Calculated properties

r²SCAN+rVV10 run on Mg2Zr3 (0001) surface [P-3m1, trigonal] finished: γ_surf = 0.96 J/m^2
r²SCAN+rVV10 run on perovskite barium zirconium trisulfide (011) surface [Pnma, orthorhombic] finished: γ_surf = 0.81 J/m^2
DFT-r2SCAN run on Pd3Te2 (110) surface [Cmcm, orthorhombic] finished: γ_surf = 0.50 J/m^2
r²SCAN+rVV10 run on InPS4 (001) surface [C2/m, monoclinic] finished: γ_surf = 0.13 J/m^2
DFT-r2SCAN run on dirhodium trisulfide (Rh2S3) [Pbcn, orthorhombic], (100) face finished: γ_surf = 0.83 J/m^2
DFT-r2SCAN run on B2 MgSc (111) surface [Pm-3m, cubic] finished: γ_surf = 1.34 J/m^2
DFT-PBE run on AgBaP (10-13) surface [P63/mmc, hexagonal] finished: γ_surf = 0.61 J/m^2
DFT-r2SCAN run on LiTaN2 [R-3m], (10-14) surface finished: γ_surf = 1.05 J/m^2
DFT-r2SCAN run on HT-GePtTi (210) surface finished: γ_surf = 1.50 J/m^2
r²SCAN+rVV10 run on aluminum orthoarsenate (AlAsO4) [I41md, tetragonal], (110) face finished: γ_surf = 1.35 J/m^2
DFT-r2SCAN run on Ra2Rh3Sc (001) surface [Immm, orthorhombic] finished: γ_surf = 0.15 J/m^2
r²SCAN+rVV10 run on HfHg (110) surface [P4/mmm, tetragonal] finished: γ_surf = 1.66 J/m^2
DFT-r2SCAN run on AlIrLa (101) surface [Pnma, orthorhombic] finished: γ_surf = 0.97 J/m^2
r²SCAN+rVV10 run on BaCuGe (10-12) surface [P63/mmc, hexagonal] finished: γ_surf = 0.78 J/m^2
DFT-r2SCAN run on PtGa [P213], (210) surface finished: γ_surf = 1.30 J/m^2
DFT-r2SCAN run on PtCu [Pm-3m], (110) surface finished: γ_surf = 1.78 J/m^2
r²SCAN+rVV10 run on ThAuAl [P-62m], (0001) surface finished: γ_surf = 1.67 J/m^2
DFT-r2SCAN run on Sm2Hf2O7 [Fd-3m], (111) surface (remark: may be polar) finished: γ_surf = 1.70 J/m^2
r²SCAN+rVV10 run on AlF3 [Pm-3m], (111) surface finished: γ_surf = 1.25 J/m^2
DFT-r2SCAN run on ordered Cs0.5Li1.5Pt3 (11-22) surface [P6/m, hexagonal] finished: γ_surf = 0.92 J/m^2
r²SCAN+rVV10 run on Ba3Ir4Sb4 (110) surface [I-43m, cubic], alt. termination finished: γ_surf = 0.76 J/m^2
DFT-r2SCAN run on CeGeRh (101) surface [Pnma, orthorhombic] finished: γ_surf = 0.91 J/m^2
DFT-r2SCAN run on AsBaPd (10-12) surface [P63/mmc, hexagonal] finished: γ_surf = 0.69 J/m^2
r²SCAN+rVV10 run on BaNaP (11-20) surface [P-62m, hexagonal] (remark: may be polar) finished: γ_surf = 0.76 J/m^2